Calculated properties

Formula & Method & Ruthenium-oxygen distance in the activated complex (bond being broken) [Å] & Absolute value of the transition-state imaginary frequency, frozen slab [cm-1] & net charge on the adsorbate at the saddle point (Bader partitioning) [e] & ZPE(TS) − ZPE(reactant state) [eV] \\
\hline
the reaction RuO2* → RuO* + O* on Ru(10-15) & rev-vdW-DF2 & 2.39 & 185 & -1.31 & -0.02 \\